Computed values

r2SCAN+rVV10 gives ZnInAlTe2Se2 (C2, #5) a V_zz at the Zn nucleus of 1.09 ×10²¹ V/m², an asymmetry parameter η of the Zn EFG tensor of 0.99, a magnitude of the Zn quadrupole coupling constant of 3.20 MHz, a highest nuclear quadrupole resonance frequency of zinc of 0.849 MHz, a V_zz at the In nucleus of 1.91 ×10²¹ V/m² and an asymmetry parameter η of the In EFG tensor of 0.57.
r2SCAN meta-GGA gives SrYRu2Si2 (P4mm, #99) a V_zz at the Sr nucleus of -5.02 ×10²¹ V/m², an asymmetry parameter η of the Sr EFG tensor of 0.00, a magnitude of the Sr quadrupole coupling constant of 37.0 MHz, a highest nuclear quadrupole resonance frequency of strontium of 6.17 MHz, a V_zz at the Y nucleus of 0.32 ×10²¹ V/m² and an asymmetry parameter η of the Y EFG tensor of 0.00.
r2SCAN meta-GGA gives HfZr3CN3 (Pm-3m, #221) a V_zz at the N nucleus of 0.82 ×10²¹ V/m², an asymmetry parameter η of the N EFG tensor of 0.00, a magnitude of the N quadrupole coupling constant of 0.403 MHz and a highest nuclear quadrupole resonance frequency of nitrogen of 0.302 MHz.
r2SCAN meta-GGA gives AgAuS3 (P21/c) a V_zz at the Ag nucleus of -12.3 ×10²¹ V/m² and an asymmetry parameter η of the Ag EFG tensor of 0.98.
r2SCAN+U+rVV10 gives NaNi4(CO3)3(OH)3·3H2O (P63) a V_zz at the Na nucleus of -0.47 ×10²¹ V/m², an asymmetry parameter η of the Na EFG tensor of 0.00, a magnitude of the Na quadrupole coupling constant of 1.19 MHz, a highest nuclear quadrupole resonance frequency of sodium of 0.595 MHz, a V_zz at the C nucleus of 2.79 ×10²¹ V/m² and an asymmetry parameter η of the C EFG tensor of 0.18.
r2SCAN meta-GGA predicts that Nb2Mn3Ir (C2/m) has a V_zz at the Nb nucleus of -2.64 ×10²¹ V/m², an asymmetry parameter η of the Nb EFG tensor of 0.41, a magnitude of the Nb quadrupole coupling constant of 20.4 MHz and a highest nuclear quadrupole resonance frequency of niobium of 3.35 MHz.
r2SCAN+U predicts that Sr2CeTaO6 (P21/c, #14) has a V_zz at the Sr nucleus of -5.25 ×10²¹ V/m², an asymmetry parameter η of the Sr EFG tensor of 0.22, a magnitude of the Sr quadrupole coupling constant of 38.7 MHz, a highest nuclear quadrupole resonance frequency of strontium of 6.43 MHz, a V_zz at the Ta nucleus of 4.88 ×10²¹ V/m² and an asymmetry parameter η of the Ta EFG tensor of 0.72.
r2SCAN meta-GGA predicts that DyTi2Ga4 (I4/mmm, #139) has a V_zz at the Ti nucleus of -2.41 ×10²¹ V/m², an asymmetry parameter η of the Ti EFG tensor of 0.00, a magnitude of the Ti quadrupole coupling constant of 14.4 MHz, a highest nuclear quadrupole resonance frequency of titanium of 3.09 MHz, a V_zz at the Ga nucleus of -6.46 ×10²¹ V/m² and an asymmetry parameter η of the Ga EFG tensor of 0.39.
r2SCAN meta-GGA gives ScMgPd2Al4 (Amm2) a V_zz at the Sc nucleus of 3.88 ×10²¹ V/m², an asymmetry parameter η of the Sc EFG tensor of 0.94, a magnitude of the Sc quadrupole coupling constant of 20.6 MHz, a highest nuclear quadrupole resonance frequency of scandium of 4.00 MHz, a V_zz at the Mg nucleus of -1.37 ×10²¹ V/m² and an asymmetry parameter η of the Mg EFG tensor of 0.86.
r2SCAN meta-GGA predicts that Nb6C2N (P-3m1, #164) has a V_zz at the C nucleus of 0.22 ×10²¹ V/m² and an asymmetry parameter η of the C EFG tensor of 0.02.
r2SCAN meta-GGA predicts that Rh2Cm2O7 (Fd-3m) has a V_zz at the Rh nucleus of -6.58 ×10²¹ V/m² and an asymmetry parameter η of the Rh EFG tensor of 0.00.
r2SCAN+rVV10 gives LaZnInSe3 (Cmcm) a V_zz at the La nucleus of 5.05 ×10²¹ V/m², an asymmetry parameter η of the La EFG tensor of 0.05, a magnitude of the La quadrupole coupling constant of 25.2 MHz, a highest nuclear quadrupole resonance frequency of lanthanum of 5.39 MHz, a V_zz at the Zn nucleus of -3.43 ×10²¹ V/m² and an asymmetry parameter η of the Zn EFG tensor of 0.14.
r2SCAN+rVV10 gives Ba10N5ICl4 (R-3m, #166) a V_zz at the I nucleus of 15.6 ×10²¹ V/m², an asymmetry parameter η of the I EFG tensor of 0.00, a magnitude of the I quadrupole coupling constant of 259 MHz and a highest nuclear quadrupole resonance frequency of iodine of 77.6 MHz.
r2SCAN+rVV10 gives C9H5AsS2 (P21/c) a V_zz at the As nucleus of -18.0 ×10²¹ V/m², an asymmetry parameter η of the As EFG tensor of 0.46, a magnitude of the As quadrupole coupling constant of 135 MHz and a highest nuclear quadrupole resonance frequency of arsenic of 70.0 MHz.
r2SCAN meta-GGA gives NiPt2Au (P4mm) a V_zz at the Ni nucleus of 4.18 ×10²¹ V/m², an asymmetry parameter η of the Ni EFG tensor of 0.00, a magnitude of the Ni quadrupole coupling constant of 16.4 MHz and a highest nuclear quadrupole resonance frequency of nickel of 8.19 MHz.
r2SCAN meta-GGA predicts that calcium hydrogen difluoride (Fddd, #70) has a V_zz at the Ca nucleus of 0.84 ×10²¹ V/m², an asymmetry parameter η of the Ca EFG tensor of 0.40, a magnitude of the Ca quadrupole coupling constant of 0.832 MHz, a highest nuclear quadrupole resonance frequency of calcium of 0.175 MHz, a V_zz at the H nucleus of 0.87 ×10²¹ V/m² and an asymmetry parameter η of the H EFG tensor of 0.00.
r2SCAN meta-GGA predicts that LaB12H12 (P31c, #159) has a V_zz at the La nucleus of -8.37 ×10²¹ V/m², an asymmetry parameter η of the La EFG tensor of 0.00, a magnitude of the La quadrupole coupling constant of 41.7 MHz and a highest nuclear quadrupole resonance frequency of lanthanum of 8.94 MHz.
r2SCAN+rVV10 predicts that K2SnBr4 (P21212) has a V_zz at the K nucleus of 1.02 ×10²¹ V/m², an asymmetry parameter η of the K EFG tensor of 0.75, a magnitude of the K quadrupole coupling constant of 1.48 MHz, a highest nuclear quadrupole resonance frequency of potassium of 0.808 MHz, a V_zz at the Sn nucleus of -5.39 ×10²¹ V/m² and an asymmetry parameter η of the Sn EFG tensor of 0.61.
r2SCAN+U gives VMoO2 (Pc, #7) a V_zz at the V nucleus of -7.43 ×10²¹ V/m², an asymmetry parameter η of the V EFG tensor of 0.41, a magnitude of the V quadrupole coupling constant of 9.34 MHz, a highest nuclear quadrupole resonance frequency of vanadium of 1.97 MHz, a V_zz at the Mo nucleus of -15.3 ×10²¹ V/m² and an asymmetry parameter η of the Mo EFG tensor of 0.15.
r2SCAN meta-GGA gives GeOSe (I212121) a V_zz at the Ge nucleus of 3.34 ×10²¹ V/m², an asymmetry parameter η of the Ge EFG tensor of 0.47, a magnitude of the Ge quadrupole coupling constant of 15.8 MHz, a highest nuclear quadrupole resonance frequency of germanium of 2.59 MHz, a V_zz at the O nucleus of 12.4 ×10²¹ V/m² and an asymmetry parameter η of the O EFG tensor of 0.47.
r2SCAN meta-GGA predicts that V2Ru5As (Pbam, #55) has a V_zz at the V nucleus of -2.50 ×10²¹ V/m², an asymmetry parameter η of the V EFG tensor of 0.42, a magnitude of the V quadrupole coupling constant of 3.14 MHz, a highest nuclear quadrupole resonance frequency of vanadium of 0.660 MHz, a V_zz at the As nucleus of 8.87 ×10²¹ V/m² and an asymmetry parameter η of the As EFG tensor of 0.48.
r2SCAN meta-GGA gives CaLa2MgFe (P4/mmm, #123) a V_zz at the Ca nucleus of -0.73 ×10²¹ V/m², an asymmetry parameter η of the Ca EFG tensor of 0.00, a magnitude of the Ca quadrupole coupling constant of 0.723 MHz, a highest nuclear quadrupole resonance frequency of calcium of 0.155 MHz, a V_zz at the La nucleus of 7.09 ×10²¹ V/m² and an asymmetry parameter η of the La EFG tensor of 0.72.
r2SCAN+rVV10 gives SrGdAgTe3 (Cmcm, #63) a V_zz at the Ag nucleus of 2.07 ×10²¹ V/m², an asymmetry parameter η of the Ag EFG tensor of 0.41, a V_zz at the Sr nucleus of -2.33 ×10²¹ V/m², an asymmetry parameter η of the Sr EFG tensor of 0.19, a magnitude of the Sr quadrupole coupling constant of 17.2 MHz and a highest nuclear quadrupole resonance frequency of strontium of 2.86 MHz.
r2SCAN meta-GGA predicts that Sr4Ca3Rh2 (C2/m, #12) has a V_zz at the Rh nucleus of 2.87 ×10²¹ V/m² and an asymmetry parameter η of the Rh EFG tensor of 0.81.
r2SCAN+rVV10 gives NaPaI4 (C2/m, #12) a V_zz at the Na nucleus of 0.44 ×10²¹ V/m², an asymmetry parameter η of the Na EFG tensor of 0.56, a magnitude of the Na quadrupole coupling constant of 1.12 MHz and a highest nuclear quadrupole resonance frequency of sodium of 0.588 MHz.
r2SCAN+rVV10 predicts that Ba6Ge2NH (P21/c, #14) has a V_zz at the Ge nucleus of 3.10 ×10²¹ V/m², an asymmetry parameter η of the Ge EFG tensor of 0.73, a magnitude of the Ge quadrupole coupling constant of 14.7 MHz, a highest nuclear quadrupole resonance frequency of germanium of 2.34 MHz, a V_zz at the N nucleus of -0.23 ×10²¹ V/m² and an asymmetry parameter η of the N EFG tensor of 0.59.
r2SCAN meta-GGA gives Sr2CmSbO6 (P21/c, #14) a V_zz at the Sr nucleus of -4.98 ×10²¹ V/m², an asymmetry parameter η of the Sr EFG tensor of 0.15, a magnitude of the Sr quadrupole coupling constant of 36.7 MHz, a highest nuclear quadrupole resonance frequency of strontium of 6.11 MHz, a V_zz at the Sb nucleus of 1.08 ×10²¹ V/m² and an asymmetry parameter η of the Sb EFG tensor of 0.93.
r2SCAN+rVV10 predicts that Fr2TiS3 (Cmcm, #63) has a V_zz at the Fr nucleus of -13.4 ×10²¹ V/m², an asymmetry parameter η of the Fr EFG tensor of 0.58, a V_zz at the Ti nucleus of 1.29 ×10²¹ V/m², an asymmetry parameter η of the Ti EFG tensor of 0.94, a magnitude of the Ti quadrupole coupling constant of 7.71 MHz and a highest nuclear quadrupole resonance frequency of titanium of 1.50 MHz.
r2SCAN+rVV10 predicts that TaSbS4 (P2/m, #10) has a V_zz at the Ta nucleus of -18.5 ×10²¹ V/m², an asymmetry parameter η of the Ta EFG tensor of 0.28, a magnitude of the Ta quadrupole coupling constant of 1417 MHz, a highest nuclear quadrupole resonance frequency of tantalum of 301 MHz, a V_zz at the Sb nucleus of 4.16 ×10²¹ V/m² and an asymmetry parameter η of the Sb EFG tensor of 0.37.
r2SCAN+U predicts that CsNiScF6 (Imma, #74) has a V_zz at the Cs nucleus of -1.50 ×10²¹ V/m², an asymmetry parameter η of the Cs EFG tensor of 0.82, a magnitude of the Cs quadrupole coupling constant of 0.125 MHz, a highest nuclear quadrupole resonance frequency of cesium of 0.025 MHz, a V_zz at the Ni nucleus of -3.48 ×10²¹ V/m² and an asymmetry parameter η of the Ni EFG tensor of 0.05.
r2SCAN+U gives NiRhO2 (Pmmm, #47) a V_zz at the Ni nucleus of -19.2 ×10²¹ V/m², an asymmetry parameter η of the Ni EFG tensor of 0.03, a magnitude of the Ni quadrupole coupling constant of 75.1 MHz, a highest nuclear quadrupole resonance frequency of nickel of 37.5 MHz, a V_zz at the Rh nucleus of 9.38 ×10²¹ V/m² and an asymmetry parameter η of the Rh EFG tensor of 0.41.
r2SCAN+U gives K2NpI4Cl2 (C2/m, #12) a V_zz at the K nucleus of -1.05 ×10²¹ V/m², an asymmetry parameter η of the K EFG tensor of 0.00, a magnitude of the K quadrupole coupling constant of 1.53 MHz, a highest nuclear quadrupole resonance frequency of potassium of 0.763 MHz, a V_zz at the I nucleus of 13.1 ×10²¹ V/m² and an asymmetry parameter η of the I EFG tensor of 0.57.